| Compound | System | Theory | Remark | Result |
|---|---|---|---|---|
| reaction of [SiH2(OH)(BH3)]⁻ with H2O2 in water to give [SiH2(OH)(OBH3)]⁻ and H2O | in pure water, 1 M undissociated molecules, continuum solvation only | DLPNO-CCSD(T)/CBS//B3LYP-D4 plus ωB97M-V/SMD solvation | checked against only a few measurements | Gibbs free energy change for the reaction at 25 °C -489.1 kJ/mol |
| aqueous reaction HOOCCOOH + Ga(OH)2(OGa(OH)2(H2O))(H2O) → Ga(OH)2(OC(O)(C(O)(OH)))(H2O) + Ga(OH)3(H2O) | in pure water, 1 M undissociated molecules, continuum solvation only | DLPNO-CCSD(T)/CBS//B3LYP-D4 plus ωB97M-V/SMD solvation | checked against only a few measurements | Gibbs free energy change for the reaction at 25 °C 12.5 kJ/mol |
| reaction of [Si(OH)(BH3)(SiH3)2]⁻ with CH3C(O)OOH in water to give [Si(OH)(BH3)(SiH3)(OSiH3)]⁻ and CH3COOH | in pure water, 1 M undissociated molecules, continuum solvation only | ωB97M-V/SMD//B3LYP-D4 | checked against only a few measurements | Gibbs free energy change for the reaction at 25 °C -526.0 kJ/mol; electronic energy of reaction -534.2 kJ/mol |
| aqueous reaction with reactants Si(NH2)2(NHSiH3)2 and H2O and products NH3 and Si(OH)(NH2)(NHSiH3)2 | in pure water, 1 M undissociated molecules, continuum solvation only | r²SCAN-D4/SMD//B3LYP-D4 | checked against only a few measurements | Gibbs free energy change for the reaction at 25 °C -51.9 kJ/mol |